DFT results

When Ga4 In1 P2 Sb3 (space group Imm2) is calculated with DFT (PBEsol), the excess enthalpy over a mechanical mixture of Imm2 In5P2Sb3 and Imm2 Ga5P2Sb3 is 13.83 meV/atom.
We ran WC on Ga3 In2 P2 Sb3 (space group Imm2) (remark: doubtful: it includes the strain energy of another functional's geometry) and found that its excess enthalpy over a mechanical mixture of Imm2 In5P2Sb3 and Imm2 Ga5P2Sb3 is -6.343 meV/atom.
When Ga1 In4 P2 Sb3 (space group Cm) is calculated with hybrid DFT (HSE06) (remark: doubtful: it includes the strain energy of another functional's geometry), the excess enthalpy over a mechanical mixture of Imm2 In5P2Sb3 and Imm2 Ga5P2Sb3 is 20.24 meV/atom.